Calculated properties

We ran r²SCAN on LuNi5 (space group P6/mmm) and found that its shear modulus is 84 GPa and its Young's modulus is 216 GPa.
We ran r²SCAN on the Na-Ca-Rh-In compound NaCaRh2In2 (space group P21/m) and found that its shear modulus is 20 GPa and its Young's modulus is 55 GPa.
When holmium iron germanide (HoFe4Ge2) (space group Pnnm) is calculated with GGA-PBE, the shear modulus is 60 GPa and the Young's modulus is 155 GPa.
We ran GGA-PBE on Bi2BrO4Y (space group P4/mmm) and found that its shear modulus is 34 GPa and its Young's modulus is 88 GPa.
We ran r2SCAN+rVV10 on In2SSe2 (space group I41/amd) and found that its shear modulus is 15 GPa and its Young's modulus is 42 GPa.
We ran r²SCAN on Hf2Ga (space group I4/mcm) and found that its shear modulus is 71 GPa and its Young's modulus is 179 GPa.
When magnesium titanium nitride (Mg2Ti3N5) (space group I41/a) is calculated with r²SCAN, the shear modulus is 186 GPa and the Young's modulus is 442 GPa.
When Cl5N2Sr4 (space group Immm) is calculated with r2SCAN+rVV10, the shear modulus is 22 GPa and the Young's modulus is 57 GPa.
We ran r²SCAN on scandium platinum telluride (Sc7Pt2Te2) (space group Imm2) and found that its shear modulus is 37 GPa and its Young's modulus is 97 GPa.
We ran r2SCAN+rVV10 on double perovskite AgCl6Cs2Tl and found that its shear modulus is 14 GPa and its Young's modulus is 37 GPa.
We ran r2SCAN+rVV10 on antifluorite Rb2Te and found that its shear modulus is 5 GPa and its Young's modulus is 14 GPa.
We ran r2SCAN+rVV10 on RbMg2HTe2 (space group P4/mmm) and found that its shear modulus is 20.1 GPa and its Young's modulus is 49 GPa.
When CdO4Se (space group Cmcm) is calculated with r2SCAN+rVV10, the shear modulus is 25 GPa and the Young's modulus is 65 GPa.
When PSi (space group P63/mmc) is calculated with r2SCAN+rVV10, the shear modulus is 30.8 GPa and the Young's modulus is 74.4 GPa.
When VFeB (space group P-62m) is calculated with GGA-PBE, the shear modulus is 181 GPa and the Young's modulus is 444 GPa.
We ran r2SCAN+rVV10 on sodium silver oxide (NaAgO) (space group I4/mmm) and found that its shear modulus is 21 GPa and its Young's modulus is 56 GPa.
When aluminum molybdenum oxide (AlMoO4) (space group C2/m) is calculated with r2SCAN+U, the shear modulus is 66.4 GPa and the Young's modulus is 178 GPa.
When MnFeO3(OH) (space group P21) is calculated with r2SCAN+U, the shear modulus is 112 GPa and the Young's modulus is 278 GPa.
When antiperovskite AlCLu3 is calculated with r²SCAN, the shear modulus is 82 GPa and the Young's modulus is 191 GPa.
We ran r²SCAN on stannite Cu2Se4SnZn and found that its shear modulus is 27 GPa and its Young's modulus is 70 GPa.
We ran r²SCAN on yttrium nickel boride (YNi3B2) (space group P6/mmm) and found that its shear modulus is 96 GPa and its Young's modulus is 249 GPa.
When copper manganese fluoride (CuMn2F6) (space group Pca21) is calculated with r2SCAN+U, the shear modulus is 35 GPa and the Young's modulus is 94 GPa.
We ran r²SCAN on LiNiCuGe (space group F-43m) and found that its shear modulus is 51 GPa and its Young's modulus is 135 GPa.
When zirconium platinum beryllium silicide (Zr3Pt3BeSi2) (space group P-62m) (spin-restricted) is calculated with r²SCAN, the shear modulus is 83 GPa and the Young's modulus is 219 GPa.